Calculated properties

B6NP5 in Pmm2, No. 25, ε_biax = -3% in the (001) plane / DFT (LDA) / hole mass (harmonic mean over directions): 0.345 m_e
CsZnCoH6 in P312, No. 149, at p = 3 GPa / optB86b-vdW / hole mass (harmonic mean over directions): 2.402 m_e
MgGa2SnN4 in Pmm2, No. 25 / WC / hole mass (harmonic mean over directions): 0.171 m_e
BaSr2Ti3O9 in P-3m1, No. 164 / DFT-r2SCAN (remark: doubtful) / hole mass (harmonic mean over directions): 1.166 m_e
BaSr3O4 in Pm-3m, No. 221 / TASK / hole mass (harmonic mean over directions): 0.937 m_e
C2N2Se in Pbca, No. 61, cell parameters taken from C2N2S / DFT-r2SCAN / hole mass (harmonic mean over directions): 1.760 m_e
Cd2Be3S3Se2 in Imm2 / DFT-PBEsol (remark: doubtful) / hole mass (harmonic mean over directions): 0.408 m_e
HgGa2O2Se2 in P1 / DFT-PBEsol (remark: doubtful) / hole mass (harmonic mean over directions): 1.059 m_e